compound; case; theory; remark; result
Ti in place of one Co atom 4.3 Å below the Co/Si-terminated CoSi(100) surface; -; RPBE on rescaled rev-vdW-DF2 geometries; "the same calculation in rev-vdW-DF2 missed its lab check on pure metals; the clean slab may be magnetic"; Ti-for-Co substitutional energy E_subst (reference states: pure solid Ti, pure ferromagnetic solid Co) 1.39 eV
gas-phase reaction Si3H8 + H2O → SiH2(SiH3)(OH) + SiH4; -; PBE0-D3(BJ); "not checked against measurements; the barrier from the reactants' complex may be much higher"; "one-step barrier height in enthalpy at 298 K with respect to the free reactants 151.2 kJ/mol; ΔS_act at 298 K, 1 bar (one step, reactants at infinite separation) -144 J/(mol K)"
V_O defect in amorphous In-Ga oxide, In/Ga = 3/1; 180-atom model no. 8, EF = E_CBM, chemical potential from ½O₂; r²SCAN; "a learned potential made the glass; not checked against measurements; corrected for the glass's own relaxation"; ΔEf(min) + ΔEm(long-range) for charge state +2 2.48 eV
the reaction CH3OH* → CH3* + OH* on Mo(110) precovered with 7.1 F per nm²; 1.12 nm² cell; optB88-vdW//rev-vdW-DF2; "the same calculation in rev-vdW-DF2 missed its lab check on clean surfaces' barriers; the barrier may be too high, as the path starts above the reactants' lowest state; the layer rearranges into a higher form than its reference, and a lower one may exist"; "activation energy from the adsorbed reactant 1.33 eV; apparent activation energy relative to the gas-phase reactant 0.35 eV; change in apparent activation energy relative to the clean surface, both measured from the gas phase 0.21 eV"
perovskite phase of LaAlO₃; stress-free, space group Imma, pseudocubic axes a ≤ b ≤ c, single domain at 0 K and fixed strain; r2SCAN+rVV10 with PBEsol's Born charges and ε∞; "not checked against measurements; its symmetry isn't settled"; "differential permittivity along c averaged over fields from −1 to +1 MV/cm 26.4; induced polarisation along the c axis at 1 MV/cm 2.25 μC cm⁻²; stored energy density ∫E dP from 0 to 1 MV/cm along c 1.12 J/cm³"
amorphous HfO2 with 6.7 OH per nm²; "reaction HfCl4 → HfCl3* + Cl* at a full inhibitor layer of HCOOH (bound by HCOOH + OH* → CHO2* + H2O; 6.7 per nm²), less one molecule per cell,, 1.19 nm² cell, gas at 10 Pa"; transition-state theory on ωB97M-V//r2SCAN+rVV10; "not checked against measurements; from a constrained structure, not a true saddle; one patch of a glass that a learned potential made; other bonds change too; with estimated vibrations"; log10(k_−1/s⁻¹) for the reverse step at 250 °C 0.1
amorphous InGaO_x (In/Ga = 1/1); "In atom (bonded to 6 O; 2.84 Å from the defect) at an O vacancy holding two H (charge 0; as two H on metals; the missing O was bonded to 1 In and 2 Ga; nearest metals Ga at 1.8 Å, In at 2.1 Å, Ga at 2.9 Å, Ga at 3.0 Å and Ga at 3.3 Å)"; r²SCAN; "such values missed their lab check, which had only other elements; a learned potential made the glass; includes a lasting rearrangement of the glass"; "C_Q(¹¹⁵In) 311 MHz; EFG asymmetry parameter η 0.26"
amorphous W₆₄B₂₀N₁₆ with one W atom replaced by Mo; arithmetic mean over sites; r²SCAN; "not checked against measurements; a learned potential made the glass; sites were chosen for an easy hop of the host's atom"; "binding energy of the solute–V_W pair at neighbouring sites (positive = bound) 0.03 eV; Em into a neighbouring V_W 0.74 eV; vacancy-hop activation energy relative to W self-diffusion (migration barrier difference minus binding energy) -0.17 eV"
Si(111), with one H on each top Si atom; "etch step (*Si)Si(OH)3 + H2O(g) + NH3(g) → *SiH + NH3(g) + Si(OH)4(g) (H2O breaking the last Si-Si back bond, with NH3 as the proton's relay; once the site has reacted with 2 H2O), 1.15 nm² cell"; HSE06-D3(BJ)//r2SCAN+rVV10 with a ωB97M-V cluster correction; "not checked against measurements; may include the relief of strain in an etched pit"; "E(separated products) − E(separated reactants) -1.45 eV; final-state energy relative to the separated reactants (products still adsorbed) -2.07 eV; ΔE for desorbing both volatile reaction products 0.62 eV"
unmodified gold (111); ordered monolayer of the thiol C12H10S (R-SH → RS* + ½ H2, R = biphenyl-4-yl); rev-vdW-DF2; "this kind of calculation missed its lab check; without the metal adatoms that real thiolates bind; without the herringbone reconstruction"; optimal packing density among 3.43, 3.92 and 4.58 (lowest energy per molecule) 3.43 molecules/nm²
amorphous InGaO_x (In/Ga = 1/2); "H atom (of a hydroxyl; nearest O at 0.976 and 2.05 Å; its O has In at 2.11 Å (which has 6 O), In at 2.24 Å (5 O)) at interstitial H (charge -1; as a hydroxyl; nearest metals In at 2.6 Å, In at 2.7 Å, Ga at 2.9 Å, Ga at 3.0 Å and Ga at 3.2 Å)"; LAK on r2SCAN geometries; "such values missed their lab check, which had only other elements; a learned potential made the glass; metals trap two of the electrons, and in HSE06 such forms are almost never as stable as charge +1; includes a lasting rearrangement of the glass"; "²H NMR quadrupolar coupling parameter C_Q 0.260 MHz; EFG asymmetry parameter η 0.07"
isolated Ni adatom on clean β-Si₃N₄(0001); not reacted with the substrate; r2SCAN+rVV10; "this method missed its lab check; the surface is metastable, as it has a lower form"; −E_ads, relative to the free atom (positive for stable adsorption) 4.46 eV
gaseous GeCl2(NMe2)2; name: dichlorobis(dimethylamino)germane; ωB97M-V without VV10//ωB97X-D3(BJ); not checked against measurements; static electronic polarizability (αxx + αyy + αzz)/3 18.5 Å³
free-standing Al₂O₃(-201) (θ parent phase, C2/m, thickness of 2 cation layers); Miller indices referred to a 11.8 × 2.9 × 5.6 Å cell, clean surface; r2SCAN on r2SCAN+rVV10 geometries; not checked against measurements; energy of the crystal that it was cut from relative to the bulk α (corundum, R-3c) phase 54.6 meV per cation
clean NiAl(110) surface with an adsorbed Mo_4 cluster; not reacted with the substrate; RPBE; the same calculation in r2SCAN+rVV10 missed its lab check; energy of the heaped or upright form less the flat-lying form 1.44 eV
an O vacancy in amorphous In-Ga-Zn oxide (In:Ga:Zn = 1:3:6); Fermi level at the conduction band minimum, against ½O2; DD-PBE0; "a learned potential made the glass; not checked against measurements"; σ(E_f,min + Em,LR) over samples, q = +2 0.40 eV